First-principles data

At the PET-OMAD-S (machine-learned potential) level, the Y-Au compound Y<sub>3</sub>Au<sub>2</sub> [Cmmm, no. 65] shows a shear modulus (Hill average) of 21.27 GPa, a Young's modulus (Hill average) of 57.20 GPa, a Poisson's ratio (Hill average) of 0.345, a longitudinal speed of sound in a polycrystal of 3.229 km/s, a transverse speed of sound in a polycrystal of 1.573 km/s and an elastic Debye temperature of 178.7 K.
At the MACE-MPA-0 (machine-learned potential) level, NaLi<sub>3</sub>HfS<sub>4</sub> (sodium lithium hafnium sulfide) [P-43m, no. 215] shows a shear modulus (Hill average) of 14.79 GPa, a Young's modulus (Hill average) of 36.96 GPa, an elastic constant C11 of 51.80 GPa, an elastic constant C12 of 11.05 GPa, an elastic constant C44 of 11.90 GPa and a highest zone-centre vibration of the computed cell of 404.0 cm⁻¹.
At the SevenNet-l3i5 (machine-learned potential) level, CdPbBr<sub>6</sub> (cadmium lead bromide) [R-3, no. 148] shows a shear modulus (Hill average) of 5.32 GPa, a Young's modulus (Hill average) of 13.96 GPa, an elastic constant C11 of 14.87 GPa, an elastic constant C12 of 6.43 GPa, an elastic constant C13 of 14.50 GPa and an elastic constant C33 of 34.46 GPa.
According to EAM (force field), the Mg-Zr-Ti compound MgZr<sub>2</sub>Ti [P4/mmm, no. 123] has a shear modulus (Hill average) of 32.83 GPa, a Young's modulus (Hill average) of 88.93 GPa, an elastic constant C11 of 167.6 GPa, an elastic constant C12 of 54.19 GPa, an elastic constant C13 of 87.32 GPa and an elastic constant C33 of 124.6 GPa.
At the SevenNet-0 (machine-learned potential) level, SrZnTeO<sub>5</sub> [C2/c, no. 15] (remark: doubtful: the cell is unstable against strain in DFT) shows a shear modulus (Hill average) of 21.13 GPa, a Young's modulus (Hill average) of 58.53 GPa, a Poisson's ratio (Hill average) of 0.385, a longitudinal speed of sound in a polycrystal of 4.626 km/s, a transverse speed of sound in a polycrystal of 2.003 km/s and an elastic Debye temperature of 278.1 K.
At the PET-OMAD-S (machine-learned potential) level, Zr2SiN [R-3m] shows a shear modulus (Hill average) of 58.90 GPa, a Young's modulus (Hill average) of 157.4 GPa, an elastic constant C11 of 242.5 GPa, an elastic constant C12 of 101.8 GPa, an elastic constant C13 of 123.4 GPa and an elastic constant C33 of 261.0 GPa.
According to PET-OMAD-S (machine-learned potential), the Y-Zr-Bi compound YZrBi [I4/mmm, no. 139] has a shear modulus (Hill average) of 33.44 GPa, a Young's modulus (Hill average) of 87.27 GPa, an elastic constant C11 of 95.44 GPa, an elastic constant C12 of 65.96 GPa, an elastic constant C13 of 55.86 GPa and an elastic constant C33 of 126.3 GPa.
At the PET-OMat-S (machine-learned potential) level, AlRuPdIn [F-43m] shows a shear modulus (Hill average) of 40.44 GPa, a Young's modulus (Hill average) of 111.7 GPa, an elastic constant C11 of 182.8 GPa, an elastic constant C12 of 142.0 GPa, an elastic constant C44 of 63.80 GPa and a Poisson's ratio (Hill average) of 0.380.
At the PET-OMAD-S (machine-learned potential) level, NaRbBi<sub>2</sub>S<sub>4</sub> (sodium rubidium bismuth sulfide) [C2, no. 5] shows a shear modulus (Hill average) of 10.47 GPa, a Young's modulus (Hill average) of 26.79 GPa, a Poisson's ratio (Hill average) of 0.279, a longitudinal speed of sound in a polycrystal of 2.652 km/s, a transverse speed of sound in a polycrystal of 1.468 km/s and an elastic Debye temperature of 160.4 K.
According to DFT-PBEsol, Ba2TiSnSe6 [Fm-3m] has a shear modulus (Hill average) of 21.77 GPa, a Young's modulus (Hill average) of 57.63 GPa, an elastic constant C11 of 93.76 GPa, an elastic constant C12 of 34.66 GPa, an elastic constant C44 of 17.72 GPa and a Poisson's ratio (Hill average) of 0.323.
According to DFT-PBEsol, silicon dioxide [P1, no. 1] has a shear modulus (Hill average) of 20.05 GPa, a Young's modulus (Hill average) of 53.23 GPa, a Poisson's ratio (Hill average) of 0.328, a longitudinal speed of sound in a polycrystal of 6.371 km/s and a transverse speed of sound in a polycrystal of 3.226 km/s. As measured, SiO2 (amorphous) has a Young's modulus of 73 GPa (bulk) and a transverse speed of sound of 3700 m/s. As measured, SiO2 (amorphous, fused quartz) has a shear modulus of 31.2 GPa (298 K) and a longitudinal speed of sound of 5.968 km/s. As measured, SiO2 (amorphous, vitreous) has a Poisson's ratio of 0.17 (298 K).
According to PET-OMAD-S (machine-learned potential), K<sub>2</sub>MgHfTe<sub>4</sub> (potassium magnesium hafnium telluride) [I-42m, no. 121] has a shear modulus (Hill average) of 9.95 GPa, a Young's modulus (Hill average) of 25.40 GPa, an elastic constant C11 of 31.11 GPa, an elastic constant C12 of 10.21 GPa, an elastic constant C13 of 9.08 GPa and an elastic constant C33 of 56.81 GPa.